[PBEsol] CrTa12 (R-3m, #166): mean atomic volume = 17.7 A^3/atom
[HSE06] K5RbAs2 (P3m1, #156), (11-20) surface, film thickness 11.5 Å: IP = 2.48 eV
[r²SCAN] MnAu2Ga (Fm-3m): B_0 = 118 GPa
[r²SCAN] TiV2C (Cmcm), (010) surface, 4.3 Å film: calculated electronic band gap = 0.00 eV
[r2SCAN+D3(BJ)] Sn2S3Te, Nb substituting for Sn (next to 4 S and 2 Te) in a sheet, 1 in 12: electron work function = 5.40 eV
[HSE12s] FeRh2In (Fm-3m), (110) surface, 6.5 Å film (remark: doubtful: it includes the strain energy of another functional's geometry): surface energy γ = 1.72 J m⁻²
[PBEsol] Ag4TeO4S (P213, #198), substitutional I on the S site (I_{S}), 1 in every 4 substituted (remark: doubtful): total spin magnetic moment of the cell = 0.400 Bohr magnetons, maximum site-projected spin moment = 0.055 Bohr magnetons
[r²SCAN] Fe3Si (Fm-3m, #225), substitutional Mo on the Fe site (Mo_{Fe}) (next to 4 Fe and 4 Si), 4.17% Mo-doped: DOS within ~0.4 eV of E_F = 0.677 states/eV per atom, spin polarization near the Fermi level = -29.49 %, total spin magnetic moment of the cell = 46.22 Bohr magnetons, maximum site-projected spin moment = 2.629 Bohr magnetons
[vdW-DF2] Al2Ga2N3As (Cm, #8), neutral As-on-Ga antisite defect (As_{Ga}) (site 3 of 4), 32-atom host supercell: DOS within ~0.4 eV of E_F = 0.066 states/eV per atom
[HSE06] AuMgCa2 (P4/mmm, #123): calculated electronic band gap = 0.00 eV
[PBEsol] Cd2Gd (P6/mmm, #191), (11-20) surface, film thickness 4.9 Å: electron work function = 3.86 eV
[PBEsol] PuGe3 (Pm-3m, #221), substitutional Si on the Ge site (Si_{Ge}), 4.17% Si-doped (remark: not the ground state): DOS within ~0.4 eV of E_F = 1.453 states/eV per atom, spin polarization near the Fermi level = 60.28 %, total spin magnetic moment of the cell = 38.45 Bohr magnetons, maximum site-projected spin moment = 4.558 Bohr magnetons
[r2SCAN+rVV10] RhCaSb2 (R3m, #160): calculated electronic band gap = 0.00 eV
[HSE06] TiNaCs2F6 (Fm-3m, #225): maximum site-projected spin moment = 0.789 Bohr magnetons
[LMBJ] In2SiO5 (P-1, #2), neutral Si vacancy (V_{Si}) (site 1 of 2), 32-atom host supercell: total spin magnetic moment of the cell = 4 Bohr magnetons, maximum site-projected spin moment = 0.798 Bohr magnetons
[HSE12s] Sn2Lu, (001)-cut slab, approximately 8 Å thick, with Sc on the outermost Lu sites: electron work function = 4.10 eV